m-ZrO2, (Mg_Zr + Si_Zr) complex, charge -1, spin 1/2, about C1 symmetry, nucleus: O with 3 Zr at 2.06 to 2.18 Å, 2.51 Å from the atom with the most spin / HSE06 (remark: this charge is never the stable one; the sign means little, as η is near 1) / ¹⁷O quadrupole coupling constant -0.92 MHz / η_Q 0.95
m-HfO2, (C_O + Ta_Hf) complex, charge -2, spin 1/2, on the O site with 4 Hf at a mean 2.20 Å, about C1 symmetry, nucleus: O with 3 Hf at 2.13 to 2.24 Å and 1 Ta at 2.20 Å, 2.2 Å from the atom with the most spin / r2SCAN on HSE06 geometries / ¹⁷O quadrupole coupling constant -1.13 MHz / local spin population from Voronoi analysis 0.046 electrons